Relaxed structures from a DFT study of Ti on Al's site in Ga3AlAs4 (P-43m)

They can include metastable forms and reference structures, such as a clean host or a free molecule. Learned potentials proposed many of the starting structures, and made any amorphous part.

A periodic cell (Al5As24Ga18Ti, charge +1), relaxed in r2SCAN:
48
Lattice="-5.6712 -5.6712 5.6712 -5.6712 5.6712 5.6712 -5.6712 0 -11.3425" pbc="T T T"
As -7.086 1.421 -7.086
Ga -8.484 -2.812 -5.691
Al -5.67 0.003 -5.668
Ga -8.492 2.822 -5.644
As -7.083 -1.414 -4.253
As -9.919 1.407 -4.252
As -9.905 -4.229 -4.228
Ga -2.866 -0.021 -2.86
Ga -11.36 -2.808 -2.814
Ga -8.497 -0.002 -2.833
Ga -11.306 2.82 -2.82
Ga -5.677 2.836 -2.833
As -7.082 -4.242 -1.416
As -9.916 -1.411 -1.414
As -4.265 -1.415 -1.416
As -12.756 1.421 -1.417
As -7.089 1.421 -1.419
As -9.922 4.26 -1.41
Ga -8.508 -2.839 -0.002
Al -11.335 0.004 0.001
Al -5.681 0.004 -0.002
Ga -8.507 2.831 -0.003
As -9.931 -4.243 1.414
As -12.75 -1.412 1.415
As -7.098 -1.412 1.411
As -9.925 1.421 1.415
As -4.26 1.421 1.415
As -7.095 4.26 1.409
Ga -5.656 -2.808 2.811
Ga -8.518 -0.002 2.829
Ga -11.338 2.835 2.828
Ga -5.709 2.821 2.815
Ga -14.15 -0.02 2.859
Ga -2.854 0.023 2.852
As -7.108 -4.231 4.228
As -9.933 -1.413 4.249
As -7.094 1.406 4.248
As -4.249 4.24 4.242
As -4.255 -1.413 4.254
Ga -8.523 2.817 5.64
Ti -5.675 -5.657 5.676
Ga -8.532 -2.813 5.685
Al -11.346 0.001 5.667
Al -5.673 0.007 5.671
As -7.092 -1.411 7.088
As -9.932 1.42 7.086
As -7.101 4.234 7.101
Ga -8.491 0.026 8.487

A periodic cell (Al5As24Ga18Ti, charge -1, atomic moments summing to 1.5 μB), relaxed in r2SCAN:
48
Lattice="-5.6712 -5.6712 5.6712 -5.6712 5.6712 5.6712 -5.6712 0 -11.3425" pbc="T T T"
As -7.075 1.401 -7.114
As -9.883 4.207 -7.129
Ga -8.496 -2.816 -5.651
Al -5.662 0.005 -5.694
Ga -8.492 2.811 -5.704
As -7.067 -1.391 -4.254
As -9.929 1.424 -4.256
As -9.882 -4.207 -4.211
Ga -2.846 0.024 -2.852
Ga -11.318 -2.816 -2.827
Ga -5.668 -2.823 -2.83
Ga -14.162 -0.029 -2.846
Ga -8.51 0.012 -2.843
Ga -11.373 2.814 -2.819
As -7.078 -4.243 -1.399
As -9.925 -1.384 -1.398
As -4.242 -1.42 -1.42
As -12.771 1.401 -1.394
As -7.086 1.425 -1.424
As -9.921 4.248 -1.426
Ga -8.508 -2.82 -0.002
Al -11.354 0.004 0.024
Al -5.661 0.005 -0.023
Ga -8.508 2.843 -0.002
As -9.938 -4.243 1.396
As -12.772 -1.421 1.421
As -7.089 -1.386 1.395
As -9.929 1.426 1.422
As -4.243 1.403 1.393
As -7.096 4.247 1.424
Ga -11.347 -2.824 2.828
Ga -5.695 -2.816 2.823
Ga -14.169 0.024 2.848
Ga -8.505 0.013 2.839
Ga -2.855 -0.031 2.842
Ga -5.642 2.817 2.819
As -7.132 -4.207 4.207
As -9.949 -1.388 4.25
As -4.27 -1.419 4.269
As -7.087 1.425 4.254
Ga -8.52 -2.816 5.642
Ti -5.674 -5.668 5.672
Al -11.357 0.004 5.692
Al -5.674 0.003 5.672
Ga -8.524 2.81 5.702
As -7.076 -1.422 7.073
As -9.943 1.4 7.11
As -7.134 4.203 7.13

A periodic cell (Al5As24Ga18Ti, charge -3, atomic moments summing to 2.3 μB), relaxed in r2SCAN:
48
Lattice="-5.6712 -5.6712 5.6712 -5.6712 5.6712 5.6712 -5.6712 0 -11.3425" pbc="T T T"
As -7.077 1.387 -7.127
Al -11.342 -0.011 -5.669
Al -5.664 0.017 -5.696
Ga -8.479 2.829 -5.725
Ga -8.511 -2.841 -5.625
As -12.725 -1.443 -4.279
As -7.072 -1.371 -4.256
As -9.931 1.449 -4.27
As -9.896 -4.267 -4.227
Ga -2.853 0.027 -2.859
Ga -11.289 -2.843 -2.839
Ga -5.675 -2.813 -2.835
Ga -14.148 -0.052 -2.849
Ga -8.517 0.036 -2.85
Ga -11.388 2.824 -2.818
As -15.55 -1.438 -1.454
As -7.072 -4.22 -1.381
As -9.922 -1.374 -1.401
As -4.251 -1.417 -1.416
As -12.776 1.392 -1.388
As -7.079 1.428 -1.425
As -9.927 4.254 -1.429
Ga -8.501 -2.793 0.003
Al -11.355 0.004 0.021
Al -5.66 0.012 -0.02
Ga -8.511 2.842 -0.007
As -9.942 -4.224 1.379
As -12.761 -1.424 1.417
As -7.085 -1.361 1.401
As -9.938 1.43 1.42
As -4.241 1.398 1.395
As -7.092 4.249 1.42
As -1.487 -1.465 1.467
Ga -11.338 -2.819 2.831
Ga -5.716 -2.835 2.831
Ga -2.869 -0.053 2.847
Ga -8.496 0.04 2.841
Ga -5.63 2.834 2.824
Ga -14.153 0.03 2.85
As -7.121 -4.252 4.215
As -9.939 -1.369 4.249
As -4.284 -1.444 4.281
As -7.081 1.439 4.268
Ga -8.504 -2.831 5.624
Al -11.352 0.013 5.695
Ga -8.541 2.818 5.71
Ti -5.694 5.635 5.677
As -9.939 1.387 7.124

A periodic cell (Al5As24Ga18Ti, charge -2, atomic moments summing to 1.9 μB), relaxed in r2SCAN:
48
Lattice="-5.6712 -5.6712 5.6712 -5.6712 5.6712 5.6712 -5.6712 0 -11.3425" pbc="T T T"
As -7.065 1.397 -7.118
Al -5.651 0.013 -5.684
Ga -8.484 2.814 -5.716
Ga -8.507 -2.82 -5.636
Ti -11.361 5.588 -5.647
As -9.904 -4.246 -4.252
As -7.067 -1.369 -4.253
As -9.931 1.435 -4.261
Ga -14.149 -0.024 -2.853
Ga -11.298 -2.837 -2.848
Ga -5.67 -2.808 -2.837
Ga -8.511 0.025 -2.841
Ga -2.836 0.028 -2.834
Ga -11.378 2.813 -2.809
As -15.537 -1.452 -1.469
As -7.084 -4.235 -1.407
As -9.929 -1.374 -1.402
As -4.251 -1.417 -1.414
As -12.779 1.404 -1.385
As -7.082 1.43 -1.424
As -9.923 4.257 -1.429
Ga -8.503 -2.792 -0.008
Al -11.353 0.006 0.021
Al -5.667 0.009 -0.022
Ga -8.508 2.852 -0.004
As -9.919 -4.232 1.4
As -12.765 -1.421 1.414
As -7.085 -1.374 1.397
As -9.932 1.429 1.418
As -4.244 1.411 1.387
As -7.095 4.253 1.425
As -1.502 -1.485 1.491
Ga -11.342 -2.812 2.829
Ga -5.711 -2.835 2.84
Ga -14.174 0.028 2.83
Ga -8.505 0.024 2.833
Ga -2.868 -0.016 2.849
Ga -5.634 2.824 2.82
As -7.096 -4.25 4.243
As -9.944 -1.374 4.248
As -4.278 -1.428 4.274
As -7.086 1.433 4.259
Ga -8.502 -2.827 5.623
Al -11.363 0.008 5.685
Al -5.674 -0.005 5.672
Ga -8.541 2.805 5.705
As -7.064 -1.435 7.064
As -9.951 1.393 7.117

A periodic cell (Al5As24Ga18Ti, atomic moments summing to 0.8 μB), relaxed in r2SCAN:
48
Lattice="-5.6712 -5.6712 5.6712 -5.6712 5.6712 5.6712 -5.6712 0 -11.3425" pbc="T T T"
As -7.066 1.405 -7.101
Ga -8.484 -2.805 -5.672
Al -5.655 0.005 -5.676
Ga -8.49 2.802 -5.681
As -7.071 -1.396 -4.253
As -9.921 1.408 -4.252
As -9.896 -4.193 -4.227
Ga -11.34 -2.805 -2.818
Ga -5.667 -2.826 -2.838
Ga -8.5 0.006 -2.833
Ga -2.845 0.006 -2.841
Ga -11.339 2.803 -2.813
As -7.088 -4.24 -1.417
As -9.921 -1.393 -1.403
As -4.249 -1.42 -1.415
As -12.769 1.405 -1.399
As -7.085 1.427 -1.419
As -9.921 4.255 -1.424
Ga -8.507 -2.825 -0.002
Al -11.347 0.004 0.015
Al -5.669 0.004 -0.015
Ga -8.507 2.843 -0.003
As -9.925 -4.239 1.413
As -12.766 -1.422 1.412
As -7.093 -1.395 1.401
As -9.929 1.427 1.415
As -4.247 1.408 1.398
As -7.095 4.255 1.421
Ga -11.349 -2.826 2.834
Ga -5.675 -2.805 2.815
Ga -14.169 0.005 2.837
Ga -8.515 0.006 2.829
Ga -2.834 -0.002 2.831
Ga -5.675 2.807 2.811
As -7.116 -4.194 4.226
As -9.944 -1.395 4.249
As -7.092 1.408 4.248
As -4.242 4.194 4.236
As -4.251 -1.408 4.251
Ti -5.677 -5.662 5.678
Ga -8.531 -2.805 5.666
Al -11.361 0.004 5.675
Al -5.673 0.002 5.671
Ga -8.527 2.799 5.674
As -7.095 -1.407 7.091
As -9.95 1.404 7.1
As -7.11 4.185 7.111
Ga -8.513 -0.001 8.509

A periodic cell (Al11As48Ga36Ti, charge +1), relaxed in r2SCAN:
96
Lattice="5.6712 11.3425 5.6712 5.6712 5.6712 -11.3425 -5.6712 11.3425 -5.6712" pbc="T T T"
Ga 0.023 14.16 -14.16
As 1.416 15.596 -12.748
Ga 2.815 8.527 -11.316
Al 0.004 11.345 -11.337
Ga -2.828 14.181 -11.343
Ga 2.843 14.175 -11.335
Al 0.003 17.016 -11.334
Ga 2.833 19.845 -11.338
As 4.256 9.935 -9.924
As 1.418 12.759 -9.925
As -1.415 15.598 -9.927
As 4.256 15.599 -9.923
As 1.417 18.431 -9.922
As 4.255 21.264 -9.926
Ga 2.813 5.692 -8.485
Ga 0 8.51 -8.499
Ga 5.649 8.522 -8.486
Ga 2.832 11.347 -8.5
Ga -2.815 11.363 -8.529
Ga 0.004 14.182 -8.511
Ga 5.664 14.172 -8.509
Ga 2.834 17.012 -8.505
Ga 5.668 19.846 -8.503
Ga 2.838 22.677 -8.508
As 4.253 7.086 -7.079
As 1.416 9.927 -7.085
As 7.09 9.925 -7.085
As -1.408 12.757 -7.089
As 4.253 12.759 -7.086
As 1.414 15.598 -7.087
As 7.077 15.596 -7.085
As 4.251 18.43 -7.089
As 1.414 21.267 -7.091
As 7.085 21.269 -7.09
As 4.254 24.096 -7.089
Al 0.004 5.675 -5.668
Ga 2.832 8.51 -5.666
Al 0.008 11.345 -5.668
Al 5.666 11.341 -5.674
Ga -2.815 14.194 -5.694
Ga 2.832 14.178 -5.673
Ga 8.484 14.153 -5.693
Al -0.003 17.012 -5.676
Al 5.659 17.012 -5.673
Ga 2.83 19.848 -5.678
Ga -2.817 8.489 -5.645
As 1.417 7.087 -4.252
As -1.405 9.926 -4.254
As 4.255 9.926 -4.257
As 1.42 12.76 -4.253
As -1.414 15.596 -4.252
As 4.251 15.596 -4.257
As 1.42 18.424 -4.256
As 7.077 18.427 -4.256
As 4.255 21.26 -4.259
As -4.242 12.767 -4.242
As 7.085 12.752 -4.25
As 9.91 15.585 -4.244
Ga 0.025 2.856 -2.856
Ga -0.023 19.825 -2.858
Ga -2.829 5.67 -2.829
Ga 2.843 5.675 -2.839
Ga 0.007 8.503 -2.828
Ga 5.669 8.507 -2.839
Ga -2.812 11.318 -2.812
Ga 2.837 11.34 -2.837
Ga 0.004 14.174 -2.837
Ga 5.664 14.177 -2.84
Ga 2.834 17.006 -2.833
As 1.418 4.263 -1.416
As -1.415 7.089 -1.414
As 4.256 7.088 -1.417
As 1.419 9.927 -1.415
As -1.412 12.763 -1.411
As 4.252 12.758 -1.42
As 1.416 15.593 -1.415
As 7.083 15.589 -1.415
As -1.42 18.417 -1.419
As 4.252 18.427 -1.418
As 1.428 21.255 -1.432
Al 0.001 5.677 0.002
Ga 2.833 8.501 -0.006
Al 0.001 11.334 0.002
Al 5.669 11.341 -0.012
Ga 2.839 14.174 -0.003
Al -0.002 17.002 -0.002
As 1.415 7.091 1.417
As 4.256 9.925 1.405
As 1.415 12.763 1.416
As 7.086 12.757 1.406
As 4.252 15.598 1.413
As 1.414 18.417 1.416
Ga 2.826 5.665 2.827
Ga 2.814 11.314 2.814
As 4.239 12.772 4.241
Ti 5.669 11.342 5.669

A periodic cell (Al11As48Ga36Ti, charge -1, atomic moments summing to 1.5 μB), relaxed in r2SCAN:
96
Lattice="5.6712 11.3425 5.6712 5.6712 5.6712 -11.3425 -5.6712 11.3425 -5.6712" pbc="T T T"
As 1.416 15.595 -12.766
Ga 2.831 14.178 -11.35
Al -0.003 17.008 -11.352
Al 0.005 11.341 -11.342
Ga 2.839 19.852 -11.34
As 4.257 9.915 -9.928
As 1.421 12.757 -9.925
As -1.419 15.594 -9.93
As 4.257 15.587 -9.928
As 1.416 18.424 -9.931
As 4.258 21.27 -9.925
Ga 5.698 8.515 -8.494
Ga 2.841 11.33 -8.514
Ga -0.009 14.166 -8.511
Ga 5.681 14.175 -8.501
Ga 2.841 17.008 -8.512
Ga -0.001 19.843 -8.508
Ga 5.674 19.848 -8.508
Ga 2.835 22.678 -8.499
Ga 5.643 25.509 -8.498
As 4.254 7.084 -7.096
As 1.414 9.923 -7.091
As 7.087 9.946 -7.065
As -1.423 12.755 -7.089
As 4.252 12.754 -7.091
As 1.419 15.585 -7.101
As 7.096 15.59 -7.086
As 4.26 18.423 -7.09
As 1.412 21.263 -7.084
As 7.074 21.284 -7.094
As 4.249 24.084 -7.068
Al 0.001 5.67 -5.668
Ga 2.833 8.494 -5.681
Ti -5.668 11.342 -5.67
Al -0.008 11.337 -5.675
Al 5.655 11.338 -5.658
Ga 2.835 14.172 -5.673
Al 0.014 17.01 -5.688
Al 5.684 17.009 -5.672
Ga 2.842 19.844 -5.674
Ga 8.498 19.856 -5.699
Ga -2.822 14.186 -5.645
Ga 8.498 14.162 -5.642
As 1.417 7.085 -4.251
As -1.422 9.924 -4.257
As 4.242 9.914 -4.253
As 1.412 12.753 -4.256
As -1.393 15.617 -4.257
As 4.259 15.592 -4.26
As 1.428 18.409 -4.275
As 7.1 18.424 -4.256
As 4.277 21.259 -4.273
As 7.067 12.737 -4.244
As -4.217 12.796 -4.217
As 9.889 15.558 -4.219
Ga 2.829 5.658 -2.831
Ga -0.007 8.507 -2.841
Ga 2.831 11.337 -2.831
Ga -2.828 11.365 -2.829
Ga 0.003 14.18 -2.833
Ga 5.668 14.173 -2.83
Ga -2.828 17.014 -2.829
Ga 2.844 17.007 -2.837
Ga 8.497 16.979 -2.824
Ga 0.031 19.833 -2.844
Ga 5.678 19.837 -2.846
Ga 2.848 22.65 -2.845
As 1.454 21.228 -1.454
As 1.416 4.243 -1.415
As -1.417 7.083 -1.417
As 4.252 7.083 -1.42
As 1.416 9.915 -1.415
As -1.4 12.758 -1.401
As 4.253 12.752 -1.412
As 1.418 15.599 -1.414
As 7.07 15.588 -1.395
As -1.415 18.434 -1.416
As 4.275 18.413 -1.423
Al -0.001 5.66 -0.002
Ga 2.843 8.505 0.01
Al 0.002 11.334 0.001
Al 5.671 11.338 0.012
Ga 2.835 14.177 0.003
Ga 8.497 14.166 0.006
Al 0.002 17.021 0.001
Ga 2.845 19.837 -0.028
As 1.417 7.08 1.416
As 4.258 9.92 1.425
As 1.404 12.755 1.404
As 7.087 12.753 1.429
As 4.25 15.613 1.402
As 1.417 18.437 1.417
Ga 2.832 11.36 2.831
Ga 5.644 14.184 2.826
Ga 2.829 17.015 2.829
As 4.221 12.792 4.22

A periodic cell (Al11As48Ga36Ti, atomic moments summing to 0.8 μB), relaxed in r2SCAN:
96
Lattice="5.6712 11.3425 5.6712 5.6712 5.6712 -11.3425 -5.6712 11.3425 -5.6712" pbc="T T T"
Ga -0.002 14.175 -14.172
As 4.254 12.754 -12.757
As 1.417 15.597 -12.755
As 4.25 24.102 -12.759
Al 0.003 11.349 -11.342
Ga 2.836 14.175 -11.342
Al 0 17.012 -11.34
Ga 2.838 19.848 -11.337
As 4.255 9.92 -9.926
As 1.423 12.755 -9.924
As -1.417 15.594 -9.928
As 4.253 15.592 -9.925
As 1.416 18.429 -9.925
As 7.076 18.429 -9.934
As 4.257 21.271 -9.926
Ga 0.002 8.502 -8.506
Ga 5.673 8.511 -8.497
Ga 2.838 11.335 -8.504
Ga -0.001 14.172 -8.511
Ga 5.671 14.173 -8.507
Ga 2.836 17.01 -8.507
Ga 8.489 17.01 -8.521
Ga 5.669 19.847 -8.506
Ga 2.835 22.681 -8.505
Ga 8.505 22.682 -8.505
As 4.254 7.085 -7.086
As 1.414 9.923 -7.086
As 7.088 9.929 -7.079
As -1.414 12.758 -7.089
As 4.252 12.757 -7.088
As 1.416 15.591 -7.093
As 7.083 15.591 -7.088
As 4.253 18.427 -7.089
As 9.883 18.448 -7.11
As 1.413 21.267 -7.088
As 7.073 21.279 -7.091
As 4.253 24.099 -7.086
Al 0.001 5.669 -5.662
Ga -2.817 8.491 -5.671
Ga 2.831 8.501 -5.673
Al -0.001 11.341 -5.671
Al 5.657 11.333 -5.669
Ga -2.814 14.192 -5.666
Ga 2.833 14.175 -5.672
Ga 8.481 14.156 -5.664
Al 0.007 17.015 -5.681
Al 5.671 17.011 -5.673
Ga 2.836 19.85 -5.676
Ga 8.486 19.862 -5.672
As -1.412 9.924 -4.251
As 4.245 9.918 -4.253
As 1.415 12.757 -4.254
As -1.397 15.609 -4.253
As 4.253 15.597 -4.258
As 1.422 18.425 -4.261
As 7.085 18.427 -4.253
As 4.271 21.262 -4.268
As 1.416 7.086 -4.248
As 7.067 12.74 -4.248
As -4.214 12.777 -4.23
As 9.877 15.575 -4.229
Ga 2.859 22.677 -2.854
Ga 2.834 5.664 -2.834
Ga 0 8.504 -2.831
Ga 5.668 8.504 -2.837
Ga -2.817 11.343 -2.818
Ga 2.833 11.34 -2.834
Ga 0.005 14.178 -2.832
Ga 5.665 14.177 -2.836
Ga -2.835 17.009 -2.837
Ga 2.837 17.01 -2.833
Ga 8.484 17.007 -2.813
Ga 0.002 19.838 -2.845
As 1.416 4.249 -1.413
As 4.252 7.084 -1.419
As 1.417 9.921 -1.415
As -1.404 12.76 -1.403
As 4.251 12.757 -1.416
As 1.416 15.6 -1.412
As 7.072 15.589 -1.402
As 4.266 18.417 -1.417
As 1.461 21.245 -1.444
Al -0.001 5.665 0
Ga 2.837 8.502 0.001
Al 0.001 11.333 0.002
Al 5.668 11.34 0
Ga 2.834 14.175 0.001
Ga 8.504 14.174 0.001
Al -0.001 17.018 0
Ti -0.001 22.679 0
As 1.415 7.082 1.416
As 4.254 9.922 1.415
As 7.087 12.754 1.417
As 4.251 15.599 1.415
As 1.416 18.43 1.418
Ga 5.671 14.181 2.83

A periodic cell (Al5As24Ga18Ti, charge +1), relaxed in HSE06:
48
Lattice="-5.6712 -5.6712 5.6712 -5.6712 5.6712 5.6712 -5.6712 0 -11.3425" pbc="T T T"
As -7.084 1.419 -7.085
Ga -8.482 -2.811 -5.695
Al -5.67 0.002 -5.667
Ga -8.494 2.826 -5.647
As -7.082 -1.415 -4.252
As -9.922 1.413 -4.254
As -9.914 -4.23 -4.241
Ga -2.857 -0.019 -2.856
Ga -11.363 -2.808 -2.816
Ga -8.504 -0.005 -2.836
Ga -11.309 2.826 -2.82
Ga -5.674 2.831 -2.834
As -7.087 -4.251 -1.419
As -9.919 -1.413 -1.411
As -4.266 -1.413 -1.42
As -12.754 1.418 -1.419
As -7.091 1.415 -1.422
As -9.921 4.261 -1.409
Ga -8.507 -2.842 -0.002
Al -11.336 0.004 0.001
Al -5.681 0.003 -0.004
Ga -8.508 2.827 -0.002
As -9.928 -4.249 1.415
As -12.749 -1.414 1.416
As -7.096 -1.414 1.41
As -9.923 1.414 1.418
As -4.263 1.418 1.415
As -7.093 4.26 1.406
Ga -5.652 -2.81 2.812
Ga -8.512 -0.005 2.834
Ga -11.341 2.829 2.829
Ga -5.705 2.827 2.817
Ga -14.158 -0.019 2.85
Ga -2.852 0.024 2.851
As -7.101 -4.232 4.239
As -9.933 -1.415 4.252
As -4.255 -1.41 4.254
As -7.091 1.412 4.25
As -4.258 4.252 4.254
Ga -8.522 2.824 5.641
Ti -5.678 -5.654 5.678
Ga -8.532 -2.812 5.692
Al -11.345 0.003 5.667
Al -5.671 0.009 5.67
As -7.088 -1.406 7.085
As -9.929 1.418 7.086
As -7.096 4.244 7.094
Ga -8.493 0.023 8.49

A periodic cell (Al5As24Ga18Ti, net moment 1 μB), relaxed in HSE06:
48
Lattice="-5.6712 -5.6712 5.6712 -5.6712 5.6712 5.6712 -5.6712 0 -11.3425" pbc="T T T"
As -7.066 1.405 -7.101
Ga -8.484 -2.805 -5.672
Al -5.655 0.005 -5.676
Ga -8.49 2.802 -5.681
As -7.071 -1.396 -4.253
As -9.921 1.408 -4.252
As -9.896 -4.193 -4.227
Ga -11.34 -2.805 -2.818
Ga -5.667 -2.826 -2.838
Ga -8.5 0.006 -2.833
Ga -2.845 0.006 -2.841
Ga -11.339 2.803 -2.813
As -7.088 -4.24 -1.417
As -9.921 -1.393 -1.403
As -4.249 -1.42 -1.415
As -12.769 1.405 -1.399
As -7.085 1.427 -1.419
As -9.921 4.255 -1.424
Ga -8.507 -2.825 -0.002
Al -11.347 0.004 0.015
Al -5.669 0.004 -0.015
Ga -8.507 2.843 -0.003
As -9.925 -4.239 1.413
As -12.766 -1.422 1.412
As -7.093 -1.395 1.401
As -9.929 1.427 1.415
As -4.247 1.408 1.398
As -7.095 4.255 1.421
Ga -11.349 -2.826 2.834
Ga -5.675 -2.805 2.815
Ga -14.169 0.005 2.837
Ga -8.515 0.006 2.829
Ga -2.834 -0.002 2.831
Ga -5.675 2.807 2.811
As -7.116 -4.194 4.226
As -9.944 -1.395 4.249
As -7.092 1.408 4.248
As -4.242 4.194 4.236
As -4.251 -1.408 4.251
Ti -5.677 -5.662 5.678
Ga -8.531 -2.805 5.666
Al -11.361 0.004 5.675
Al -5.673 0.002 5.671
Ga -8.527 2.799 5.674
As -7.095 -1.407 7.091
As -9.95 1.404 7.1
As -7.11 4.185 7.111
Ga -8.513 -0.001 8.509

A periodic cell (Al5As24Ga18Ti, charge -1, net moment 2 μB), relaxed in HSE06:
48
Lattice="-5.6712 -5.6712 5.6712 -5.6712 5.6712 5.6712 -5.6712 0 -11.3425" pbc="T T T"
As -9.938 -1.416 -7.074
As -7.069 1.395 -7.109
Al -5.655 0.003 -5.694
Ga -8.493 2.812 -5.709
Ga -8.495 -2.817 -5.648
As -7.065 -1.387 -4.258
As -9.927 1.425 -4.257
As -9.876 -4.198 -4.203
Ga -2.847 0.029 -2.852
Ga -11.32 -2.816 -2.828
Ga -5.671 -2.822 -2.829
Ga -14.167 -0.033 -2.841
Ga -8.514 0.007 -2.843
Ga -11.373 2.812 -2.817
As -7.078 -4.242 -1.394
As -9.935 -1.383 -1.394
As -4.24 -1.42 -1.422
As -12.769 1.395 -1.39
As -7.088 1.427 -1.43
As -9.917 4.248 -1.429
Ga -8.508 -2.814 -0.002
Al -11.354 0.006 0.032
Al -5.664 0.006 -0.033
Ga -8.508 2.841 -0.002
As -9.938 -4.241 1.392
As -12.776 -1.422 1.419
As -7.082 -1.383 1.392
As -9.927 1.426 1.427
As -4.247 1.395 1.387
As -7.097 4.247 1.426
Ga -11.345 -2.822 2.827
Ga -5.695 -2.815 2.824
Ga -14.168 0.03 2.847
Ga -8.502 0.008 2.841
Ga -2.849 -0.032 2.838
Ga -5.641 2.813 2.816
As -7.139 -4.198 4.199
As -4.214 4.2 4.209
As -9.95 -1.388 4.257
As -7.087 1.424 4.255
Ga -8.519 -2.818 5.644
Ti -5.677 -5.664 5.674
Al -11.36 0.004 5.693
Al -5.672 0.004 5.67
Ga -8.524 2.81 5.704
As -7.076 -1.415 7.071
As -9.945 1.396 7.109
As -7.136 4.193 7.136

A periodic cell (Al5As24Ga18Ti, charge -3, net moment 4 μB), relaxed in HSE06:
48
Lattice="-5.6712 -5.6712 5.6712 -5.6712 5.6712 5.6712 -5.6712 0 -11.3425" pbc="T T T"
As -7.081 1.387 -7.121
Al -5.664 0.013 -5.698
Ga -8.484 2.823 -5.715
Ga -8.502 -2.837 -5.637
As -12.727 -1.438 -4.28
As -7.073 -1.373 -4.262
As -9.936 1.44 -4.266
As -9.88 -4.235 -4.211
Ga -2.854 0.031 -2.858
Ga -11.301 -2.838 -2.831
Ga -5.68 -2.811 -2.833
Ga -14.15 -0.051 -2.849
Ga -8.515 0.031 -2.849
Ga -11.378 2.825 -2.814
As -15.546 -1.457 -1.465
As -7.071 -4.23 -1.382
As -9.928 -1.374 -1.403
As -4.246 -1.418 -1.419
As -12.768 1.388 -1.391
As -7.078 1.431 -1.427
As -9.922 4.256 -1.424
Ga -8.504 -2.797 -0.001
Al -11.35 0.003 0.027
Al -5.663 0.007 -0.026
Ga -8.51 2.838 -0.005
As -9.941 -4.233 1.377
As -12.766 -1.42 1.419
As -7.082 -1.37 1.4
As -9.937 1.434 1.426
As -4.245 1.394 1.391
As -7.097 4.251 1.42
As -1.48 -1.471 1.471
Ga -11.334 -2.82 2.827
Ga -5.706 -2.832 2.827
Ga -2.869 -0.054 2.847
Ga -8.498 0.032 2.841
Ga -5.638 2.828 2.816
Ga -14.157 0.032 2.853
As -7.134 -4.225 4.204
As -9.944 -1.373 4.253
As -4.285 -1.439 4.285
As -7.082 1.438 4.264
Ga -8.512 -2.825 5.632
Al -11.355 0.008 5.696
Al -5.674 -0.007 5.672
Ga -8.536 2.816 5.71
Ti -5.683 5.65 5.675
As -9.941 1.384 7.117

A periodic cell (Al5As24Ga18Ti, charge -2, net moment 3 μB), relaxed in HSE06:
48
Lattice="-5.6712 -5.6712 5.6712 -5.6712 5.6712 5.6712 -5.6712 0 -11.3425" pbc="T T T"
As -7.06 1.394 -7.115
Al -5.649 0.004 -5.686
Ga -8.487 2.806 -5.716
Ti -11.35 5.623 -5.66
Ga -8.509 -2.827 -5.643
As -7.073 -1.377 -4.263
As -9.933 1.432 -4.26
As -9.887 -4.227 -4.223
Ga -11.306 -2.831 -2.844
Ga -5.669 -2.796 -2.833
Ga -14.161 -0.023 -2.846
Ga -8.512 0.016 -2.843
Ga -2.847 0.034 -2.848
Ga -11.382 2.806 -2.81
As -7.078 -4.229 -1.401
As -9.936 -1.374 -1.401
As -4.237 -1.415 -1.411
As -12.773 1.392 -1.379
As -7.084 1.433 -1.432
As -9.925 4.255 -1.434
Ga -8.503 -2.784 -0.004
Al -11.347 0.003 0.035
Al -5.67 0.007 -0.034
Ga -8.507 2.857 -0.005
As -9.93 -4.229 1.389
As -12.775 -1.42 1.413
As -7.074 -1.375 1.4
As -9.927 1.436 1.424
As -4.242 1.396 1.382
As -7.097 4.254 1.43
Ga -11.34 -2.803 2.827
Ga -5.704 -2.835 2.841
Ga -14.165 0.03 2.844
Ga -8.504 0.017 2.834
Ga -2.856 -0.023 2.845
Ga -5.636 2.81 2.812
As -7.122 -4.228 4.223
As -4.2 4.198 4.197
As -9.943 -1.376 4.257
As -4.277 -1.423 4.275
As -7.085 1.429 4.258
Ga -8.507 -2.827 5.633
Al -11.37 0.002 5.684
Al -5.676 0 5.674
Ga -8.535 2.797 5.711
As -7.07 -1.427 7.067
As -9.96 1.387 7.113
As -7.157 4.185 7.15

A periodic cell (Al5As24Ga18Ti, charge +1), relaxed in DD-RSH-CAM:
48
Lattice="-5.6712 -5.6712 5.6712 -5.6712 5.6712 5.6712 -5.6712 0 -11.3425" pbc="T T T"
As -7.081 1.416 -7.082
Ga -8.483 -2.812 -5.695
Al -5.67 0.002 -5.666
Ga -8.495 2.826 -5.648
As -7.08 -1.413 -4.255
As -9.925 1.41 -4.257
As -4.259 1.419 -4.259
As -9.918 -4.235 -4.245
Ga -2.856 -0.019 -2.855
Ga -11.363 -2.809 -2.817
Ga -8.504 -0.005 -2.836
Ga -11.31 2.827 -2.821
Ga -5.675 2.831 -2.834
As -9.922 -1.411 -1.409
As -4.268 -1.41 -1.416
As -12.752 1.415 -1.416
As -7.088 1.413 -1.419
As -9.924 4.264 -1.406
Ga -8.507 -2.843 -0.002
Al -11.336 0.004 0.001
Al -5.682 0.003 -0.004
Ga -8.508 2.828 -0.003
As -12.747 -1.411 1.412
As -7.094 -1.412 1.408
As -9.925 1.412 1.416
As -4.266 1.415 1.412
As -7.09 4.263 1.403
Ga -5.652 -2.81 2.813
Ga -14.158 -0.019 2.85
Ga -8.512 -0.005 2.834
Ga -11.34 2.83 2.83
Ga -5.704 2.828 2.818
Ga -2.852 0.024 2.85
As -7.096 -4.237 4.244
As -9.936 -1.412 4.254
As -4.258 -1.408 4.257
As -12.756 1.418 4.255
As -7.088 1.41 4.254
As -4.262 4.257 4.258
Ga -8.522 2.824 5.642
Ti -5.678 -5.654 5.678
Ga -8.531 -2.813 5.691
Al -11.345 0.003 5.666
Al -5.671 0.009 5.67
As -7.086 -1.404 7.082
As -9.932 1.415 7.083
As -7.092 4.248 7.09
Ga -8.493 0.023 8.491
